Simulation summary

With TASK, we obtain for lead carbonate in No. 59 (remark: doubtful) a hole conductivity effective mass (directional harmonic mean) of 2.817 mₑ.
Calculations on F6Fr2Pd in No. 225 with DFT-PBEsol yield a hole conductivity effective mass (directional harmonic mean) of 3.465 mₑ, a shear modulus (VRH average) of 6.66 GPa, a Young's modulus (Voigt–Reuss–Hill average) of 17.72 GPa, an elastic stiffness constant C11 of 26.02 GPa and an elastic stiffness constant C12 of 12.99 GPa.
With r2SCAN+D3(BJ), we obtain for InAl5P2As4 in P3m1 (-1% biaxial strain in the (0001) plane) a hole conductivity effective mass (directional harmonic mean) of 0.310 mₑ and a median photon energy hν for optical transitions of 4.904 eV.
Calculations on BrCl4InK4 in No. 8 (biaxially strained by +1.2% in the (001) plane) with DFT-PBEsol yield a hole conductivity effective mass (directional harmonic mean) of 0.938 mₑ, an energy difference ΔE with respect to the unstrained lattice of 0.624 meV atom⁻¹ and a direction-averaged in-plane stress σ_ip (positive for tension) of 0.402 GPa.
With DFT-PBEsol, we obtain for HgMgTe6Zn4 in No. 156 a hole conductivity effective mass (directional harmonic mean) of 0.224 mₑ.
With r2SCAN+D3(BJ), we obtain for monosilane in No. 15 (under 2 GPa) a hole conductivity effective mass (directional harmonic mean) of 1.040 mₑ.
Calculations on BaBiK in No. 189 with DFT-PBEsol (remark: doubtful: the gap is so narrow that the bands may be inverted) yield a hole conductivity effective mass (directional harmonic mean) of 0.141 mₑ.
Calculations on C12H12Cl4N2Ni in No. 2 with HISS (remark: doubtful) yield a hole conductivity effective mass (directional harmonic mean) of 2.188 mₑ.